- SrNi2Si2N in I4/mmm: r²SCAN-L electronic density of states near the Fermi level (within about 0.2 eV) 0.344 states/eV per atom
- D019 WCo3 in P63/mmc, no. 194: DFT-HSE06 electronic density of states near the Fermi level (within about 0.2 eV) 0.248 states/eV per atom, spin polarization near the Fermi level -18.77 %, largest single-site spin moment (m_max) 1.180 μ_B
- niobium subnitride in R-3m, no. 166: HISS electronic density of states near the Fermi level (within about 0.2 eV) 0.471 states/eV per atom, mean Fermi speed 5.268 10⁵ m/s
- SrMgCuSi2 in I-4m2, on the lattice of SrMgAuSi2: DFT-r2SCAN electronic density of states near the Fermi level (within about 0.2 eV) 0.230 states/eV per atom, Drude plasma energy ħω_p averaged over directions 4.230 eV, bare in-plane plasma frequency ωp,ab 4.382 eV, Drude ħω_p (c-axis component) 3.906 eV, directionally averaged resistivity–mean free path product 21.77 10⁻¹⁶ Ω m², (ρλ)_ab 21.19 10⁻¹⁶ Ω m²
- Nb4Pt in Fmmm, no. 69: DFT-HSE06 electronic density of states near the Fermi level (within about 0.2 eV) 0.884 states/eV per atom
- BaAuIn in P-6m2, no. 187: DFT-r2SCAN electronic density of states near the Fermi level (within about 0.2 eV) 0.601 states/eV per atom, mean Fermi speed 5.833 10⁵ m/s, Drude plasma energy ħω_p averaged over directions 4.612 eV, bare in-plane plasma frequency ωp,ab 4.741 eV, Drude ħω_p (c-axis component) 4.344 eV, directionally averaged resistivity–mean free path product 16.16 10⁻¹⁶ Ω m²
- MgRuGa in Pmmm, no. 47, biaxially strained by +1.6% in the (100) plane: r²SCAN+rVV10 electronic density of states near the Fermi level (within about 0.2 eV) 0.641 states/eV per atom, mean Fermi speed 4.368 10⁵ m/s, total energy per atom referenced to zero strain 3.530 meV atom⁻¹, mean biaxial stress (tension positive) 1.807 GPa
- In3GaP2Sb2 in R3m, no. 160, biaxially strained by +2.4% in the (0001) plane: DFT-PBEsol electronic density of states near the Fermi level (within about 0.2 eV) 0.042 states/eV per atom, total energy per atom referenced to zero strain 11.02 meV atom⁻¹, mean biaxial stress (tension positive) 2.503 GPa
- LaPdIn3 in I4mm: DFT-PBEsol electronic density of states near the Fermi level (within about 0.2 eV) 0.487 states/eV per atom, Voigt–Reuss–Hill shear modulus 20.73 GPa, polycrystalline Young's modulus (Hill) 56.96 GPa, elastic stiffness constant C11 102.4 GPa, elastic stiffness constant C12 46.44 GPa, elastic stiffness constant C13 71.69 GPa
- Au3Zn2Al in Cmmm, no. 65: HSE03 electronic density of states near the Fermi level (within about 0.2 eV) 0.181 states/eV per atom
- TaNb4N5 in P-6m2: DFT (LDA) electronic density of states near the Fermi level (within about 0.2 eV) 0.115 states/eV per atom
- Ti2ZrMoC4 in Pmmm, no. 47: r²SCAN+SOC electronic density of states near the Fermi level (within about 0.2 eV) 0.366 states/eV per atom
- HfTaW2C4 in Cmmm, no. 65: DFT (LDA) electronic density of states near the Fermi level (within about 0.2 eV) 0.358 states/eV per atom
- HfTaGaC in P-3m1, no. 164, biaxially strained by +0.5% in the (11-20) plane: OFR2 electronic density of states near the Fermi level (within about 0.2 eV) 0.290 states/eV per atom
- TiNbGe2As2 in P4mm: DFT-r2SCAN electronic density of states near the Fermi level (within about 0.2 eV) 0.265 states/eV per atom
- CaYPt2 in P4/mmm, no. 123, [001] axis strained uniaxially by -0.75%: MS0 electronic density of states near the Fermi level (within about 0.2 eV) 0.411 states/eV per atom, mean Fermi speed 7.301 10⁵ m/s, total energy per atom referenced to zero strain 0.212 meV atom⁻¹, applied uniaxial stress (σ > 0 for tension) -0.654 GPa